First-principles data

DFT-r2SCAN predicts that a neutral Ga vacancy (V(Ga)) in CuAu-ordered GaAs0.5P0.5 (Ga-rich) has a defect formation energy of 4.2 eV.

r²SCAN+rVV10 gives a neutral As vacancy (V(As)) in Ba3Zn2As4 (C2/m, #12) (Wyckoff 4i, x = 0.49, y = 0, z = 0.32, arsenic-rich growth) a defect formation energy of 1.7 eV.

r²SCAN+rVV10 predicts that a neutral In vacancy in In3GaSb4 (P-43m) (In-rich) has a defect formation energy of 2.3 eV.

DFT-r2SCAN predicts that a neutral O vacancy (V(O)) in β-Hf2O(PO4)2 (8f (0, 0.06, 0.62), under oxygen-rich growth conditions) has a defect formation energy of 4.8 eV.

DFT-r2SCAN predicts that a neutral Ge vacancy (V(Ge)) in Sr3Al2Ge4 (C2/m, #12) (Wyckoff 4i, x = 0.29, y = 0, z = 0.94, germanium-rich growth) has a defect formation energy of 1.5 eV.

DFT-r2SCAN gives a neutral Al vacancy in RhPdZnAl (P4mm) (Al-rich) a defect formation energy of 2.5 eV.

r²SCAN+U gives a neutral O vacancy (V(O)) in SrCo2(PO4)2 (P-1, #2) (Wyckoff 2i, x = 0.07, y = 0.23, z = 0.48, oxygen-rich growth) a defect formation energy of 4.6 eV.

r²SCAN+rVV10 gives a neutral S vacancy (V(S)) in SiS2 (P21/c, #14) (4e site (0.25, 0.14, 0.49), under S-rich conditions) a defect formation energy of 2.3 eV.

r²SCAN+rVV10 predicts that a neutral Mo vacancy in 3R-MoTe2 (R3m) (Mo-rich) has a defect formation energy of 3.9 eV.

DFT-r2SCAN gives a neutral Ga vacancy (V(Ga)) in chalcopyrite Ga0.5Al0.5N (Ga-rich) a defect formation energy of 7.4 eV.

DFT-r2SCAN gives a neutral O vacancy (V(O)) in C-type La2O3 (O-rich) a defect formation energy of 6.9 eV.

DFT-r2SCAN gives a neutral Ba vacancy (V(Ba)) in BaCo2Ge2 (I4/mmm, #139) (Ba-rich) a defect formation energy of 3.6 eV.

DFT-r2SCAN predicts that a neutral Ru vacancy (V(Ru)) in Ca4Ru6O19 (I23, #197) (Ru-rich) has a defect formation energy of 6.5 eV.

DFT-r2SCAN predicts that a neutral Si vacancy (V(Si)) in ordered TiGe0.75Si0.25 (P21/m, #11) (Si-rich) has a defect formation energy of 2.4 eV.

DFT-r2SCAN gives a neutral Nd vacancy (V(Nd)) in NdNi2Al3 (P6/mmm, #191) (Nd-rich) a defect formation energy of 4.8 eV.

DFT-r2SCAN gives a neutral As vacancy in SrAl2As2 (P63/mmc) (As-rich) a defect formation energy of 4.2 eV.